DFT results

Task: estimate the r2SCAN+rVV10 result for an Ag2 Ge1 Hg1 S1 Te3(110) slab (Cm, monoclinic) (terminated by half a layer of Hg, with Te beneath).
Answer: mean surface energy γ 0.37 J/m² and mean tensile surface stress averaged over in-plane directions 0.1 N/m

Q: What does r2SCAN meta-GGA give for the (011) surface of TaMo3B2C2 (Amm2) (ending in B over B and Mo)?
A: The workfunction is 4.55 eV.

Q: What does r2SCAN meta-GGA give for the (001) surface of YScCu (Pnma) (ending in Y over Cu)?
A: The tensile surface stress τ averaged over in-plane directions is 1.2 N/m.

Q: What does r2SCAN with HSE06 band edges give for N at the O position in KTP-type KGeO(PO4) (Wyckoff site 4a, (x, y, z) = (0.11, 0.81, 0.53), atomic chemical potentials minimizing the defect formation energy)?
A: The formation energy with the Fermi level at midgap is 2.72 eV.

Q: What does r2SCAN meta-GGA give for a Ge1 Li4 O4(221) slab (Cmcm, orthorhombic) (terminated by half a layer of Li, with Li, 2 O (out of LiO2), Li (out of LiO2), O, Li, GeO, half a layer of Li and GeO beneath, from the bulk band edges)?
A: The VBM depth below vacuum is 5.00 eV.

Q: What does r2SCAN+rVV10 give for a Cd1 In1 P1 Se1(01-18) slab (R3m, rhombohedral) (Cd1 In1 P1 Se1-terminated, with Cd1 In1 P1 Se1 beneath, from the bulk band edges)?
A: The VBM depth below vacuum is 5.63 eV.

Task: estimate the r2SCAN meta-GGA result for the (001) surface of TbIrSi (Pnma) (ending in Tb over Si).
Answer: outward shift δz of outer Tb atoms with respect to mid-slab -0.02 Å

Q: What does r2SCAN meta-GGA give for a random alloy of LuGdO3 (Ia-3)?
A: The cell volume per atom is 14.8 Å³/atom.

Q: What does r2SCAN+rVV10 with HSE06 band edges give for Mg at the Ga position in As1 Cu1 Ga2 Te2 (I-4m2, tetragonal) (in the growth environment that most promotes this defect)?
A: The formation energy with the Fermi level at midgap is 0.35 eV.

Q: What does r2SCAN meta-GGA give for a B1 C2 Sc2(101) slab (I4/mmm, tetragonal) (Sc-terminated, with C beneath)?
A: The workfunction is 2.66 eV.

Q: What does r2SCAN meta-GGA give for a random alloy of Hf0.938Mo0.062O2 (P21/c, monoclinic)?
A: The cell volume per atom is 11.5 Å³/atom.

Q: What does r2SCAN meta-GGA give for a Li2 Pt1 Sb1(100) slab (F-43m, cubic) (terminated by half a layer of LiSb, with LiPt beneath)?
A: The E_surf is 0.89 J/m².

Task: estimate the HSE06 hybrid DFT result for a Sc2 Se4 Sr1(101) slab (Pnma, orthorhombic) (Se-terminated, with ScSe, Se and Se beneath, from the bulk band edges).
Answer: VBM depth below vacuum 6.31 eV

Task: estimate the HSE06 hybrid DFT result for a beta-MnSe(110) slab (MnSe-terminated, with MnSe beneath, from the bulk band edges).
Answer: VBM depth below vacuum 6.69 eV

Q: What does r2SCAN+rVV10 give for SrAl2Cl8 (P2/c)?
A: The bulk interlayer spacing is 6.70 Å and the minimum interatomic separation between neighbouring layers is 3.68 Å.

Q: What does HSE06 hybrid DFT give for a Ge1 O5 Y2(20-1) slab (C2/c, monoclinic) (O-terminated, with O beneath, from the bulk band edges)?
A: The VBM depth below vacuum is 7.54 eV.

Q: What does r2SCAN with HSE06 band edges give for a Mg-on-Zn antisite defect in ordered Mg0.75Zn0.25O (Pmmm, orthorhombic) (in the growth environment that most promotes this defect) (remark: Its formation energy is below zero at every Fermi level, so either the crystal takes up this defect in bulk, or a competing phase that would limit it isn't listed)?
A: The formation energy in the 0 charge state with the Fermi level at the valence band maximum is -0.29 eV.

Q: What does r2SCAN+rVV10 give for a Bi2 Sr1 Zn1(103) slab (I4/mmm, tetragonal) (terminated by half a layer of Bi, with Sr beneath)?
A: The E_surf is 0.59 J/m².

Measurements on O3 W1 (P21/c) find an electron affinity of 6.4 eV.
Q: What does r2SCAN meta-GGA give for an O3 W1(010) slab (P212121, orthorhombic) (terminated by half a layer of WO, with O beneath, from the bulk band edges)?
A: The CBM depth below vacuum is 6.54 eV.

Q: What does r2SCAN meta-GGA give for a dilute Nb solute in WFe2 Laves phase (remark: it replaces W)?
A: The solution energy at the solubility limit is -0.18 eV and the ΔV on adding the solute is 2.8 Å³ per solute atom.

Q: What does r2SCAN meta-GGA give for a Mo1 W1 Zr1(110) slab (Imma, orthorhombic) (terminated by half a layer of WMo, with Zr beneath)?
A: The outward shift δz of outer W atoms with respect to mid-slab is -0.28 Å and the outward shift δz of outer Mo atoms with respect to mid-slab is -0.15 Å.

Q: What does r2SCAN meta-GGA give for the (10-10) surface of MnNi3Al2 (P-3m1) (ending in NiAl over MnNi)?
A: The on-site magnetic moment μ of the outermost Ni atoms is 0.33 μB and the on-site magnetic moment μ of the outermost Mn atoms is 3.64 μB.

Q: What does HSE06 hybrid DFT give for diffusion of Sn-site Si via Sn vacancies in O2 Sn1 (P42/mnm, tetragonal) (rutile, -4 charge state)?
A: The migration barrier E_m in the [0 0 1] direction is 2.16 eV and the energy of the highest saddle point for an impurity jump is 2.00 eV.

Q: What does r2SCAN meta-GGA give for an Al4 Au3 Ca2 Ga1(001) slab (P-4m2, tetragonal) (Ca-terminated, with Au beneath and, on the other side, Al-terminated, with AuGa beneath)?
A: The mean surface energy γ is 1.23 J/m² and the mean tensile surface stress averaged over in-plane directions is 0.2 N/m.